First-principles data

Rb$_5$OBrCl$_2$ (space group No. 71) by r²SCAN+rVV10 shifted to the HSE06 gap -> index of refraction for a-polarized light (589 nm) 1.60, real part of the refractive index for E ∥ b at 589 nm 1.63, refractive index at 589 nm for light polarized along c 1.62
Ba$_4$AsPCl$_2$ (space group No. 10) by hybrid DFT (HSE06) -> calculated bandgap 1.71 eV
GaSiSe$_3$ (space group No. 12) by r²SCAN+rVV10 -> distance between the nearest silicon and selenium atoms 2.29 Å, nearest-neighbour Ga–Ga distance 2.41 Å
CuTaSe3 (space group Pnma) by DFT (r2SCAN) -> formation energy relative to the convex hull 0.0 meV/atom, E$_{coh}$ per atom 4.61 eV per atom, theoretical density 7.12 g/cm³, E$_{form}$ (SOC) -0.717 eV per atom
C$_{13}$H$_{17}$ClN$_4$O$_4$ (space group No. 4) by r²SCAN+rVV10 -> m$_e$* (DOS) 9.1 m_0, conduction-band effective DOS at 300 K 6.9e+20 per cm³, gap to the next-higher conduction band 0.00 eV, m$_h$ 8.3 m_0, density-of-states mass m$_d$* for holes 8.6 m_0, 300 K effective density of valence-band states N$_V$ 6.3e+20 per cm³
LiSr2GeH (space group P21/m) by DFT (r2SCAN) -> volume per atom 23.9 Å³/atom
K$_6$CoF$_8$ (space group No. 166) by r²SCAN+U -> Co atomic magnetic moment μ(Co) 2.67 Bohr magnetons
WNi$_4$Ru (space group No. 65) by DFT (r2SCAN) -> nearest-neighbour Ni–Ni distance 2.47 Å, distance between the nearest nickel and ruthenium atoms 2.56 Å, distance between the nearest tungsten and nickel atoms 2.56 Å